DFT results

Within r²SCAN, Th2PdZn16 (space group R3m) is found to have a net moment of 0.00 μB/atom.